We ran r2SCAN+SOC on Ba₂CdAs₂ in No. 36 and found that its calculated E_gap is 0.7 eV.
We ran HISS on alpha-calcium difluoride and found that its calculated E_gap is 10.6 eV. As measured, it has a band gap of 12.2 eV.
When As₄SeS in No. 2 is calculated with HSE06, the calculated E_gap is 0.6 eV.
We ran r²SCAN on Al₃P₂As in No. 156 (uniaxially strained by -0.75% along [11̄00]) and found that its calculated E_gap is 1.6 eV.
When AuSb in I4/mmm is calculated with r²SCAN, the calculated E_gap is 0.0 eV.
We ran HSE06 on BaLaCuS₂Se in No. 63 and found that its calculated E_gap is 2.2 eV.
We ran HSE06 on In₄P₃N in No. 215 (remark: doubtful) and found that its calculated E_gap is 0.4 eV.
When LiYOS in No. 129 is calculated with HSEsol, the calculated E_gap is 4.0 eV.
We ran HISS on rock-salt AlP in Fm-3m and found that its calculated E_gap is 0.0 eV. Measurements on AlP (F-43m) find a band gap of 2.42 eV (298 K).
We ran mTASK on Hg₂SSe in No. 31 and found that its calculated E_gap is 0.0 eV.
We ran HSE06 on ScIn₂YN₄ in No. 12 and found that its calculated E_gap is 2.9 eV.
We ran HSE06 on MgLaCuP2 in P3m1 and found that its calculated E_gap is 1.1 eV.